Ru1 Ta2(110) surface in P4/mmm, d_slab = 9.0 Å by AM05 -> calculated band gap 0.00 eV
Al2 Ca1 S2 Se2 in Cccm, neutral sulfur-on-selenium antisite defect, 56-atom cell, chemical potentials of the pure elements by rev-vdW-DF2 (remark: doubtful: it includes the strain energy of another functional's geometry) -> defect formation energy -0.61 eV
Ga1 Mg1 Pd1 Rh1 in F-43m by mBEEF -> density of states within about 0.4 eV of the Fermi level 0.377 states/eV per atom
Ti2W3C2N3 in P3m1 by PBEsol+DMFT -> largest lasting moment of a d shell in the paramagnet 0.166 μB, largest instantaneous moment of a d shell 1.502 μB
Sn2Ge3Si7 in Cm, As substituting for Ge (next to 2 Ge and 2 Si), 1 in 9 by vdW-DF3-opt2 (remark: doubtful: it includes the strain energy of another functional's geometry) -> substitution energy 0.47 eV
BaAuSbTe3 in P21/m, (010) surface, 6.7 Å film by HSEsol -> calculated band gap 1.11 eV
TaNiAl6 in C2 by hybrid DFT (HSE06) -> density of states within about 0.4 eV of the Fermi level 0.243 states/eV per atom
Nb2Al in I4/mcm, neutral Al vacancy, 24-atom cell, Nb-rich by hybrid DFT (HSE06) (remark: doubtful: it includes the strain energy of another functional's geometry) -> defect formation energy 2.79 eV
Al2 In5 P4 Sb3 in Cm, neutral antimony-on-indium antisite defect (site 1 of 5), supercell size: 42 atoms by M11 (remark: doubtful) -> calculated widest gap near the Fermi level 3.966 eV, calculated gap between filled and empty levels 3.966 eV
A15 Nb3Sn in Pm-3n, Y substituting for Nb, 1 in 24 by MS-B86bl (remark: doubtful: it includes the strain energy of another functional's geometry) -> substitution energy 1.02 eV
Pd3 Se2 Tl2 in R-3m, tellurium on the selenium site, substitution level 1/8 by DFT (r2SCAN) -> lattice constant a 5.844 Å, lattice constant c 15.29 Å, mean distance from the doped site to its 3 nearest neighbours 2.604 Å, change in volume per atom 1.283 %
C1 Si7 in P-4m2 by DFT (r2SCAN) -> density of states within about 0.4 eV of the Fermi level 0.048 states/eV per atom
Ba3SrTa2O9 in P-3m1, Re substituting for Ta, 1 in 4 by DFT (r2SCAN) -> net spin moment of the cell 2 μB
S4 Sn1 V1 in Pmn21 by HSE06+D3(BJ) -> net moment 0.17 μB per atom
Ac4 H4 S1 Se2 Te1 in C2/m by DFT (PBEsol) -> energy of formation -1.48 eV per atom
Sc5GeS4, (110) film, about 12 Å thick ({210} on the underlying cubic axes), with In for the outermost Sc by mBEEF -> work function 4.47 eV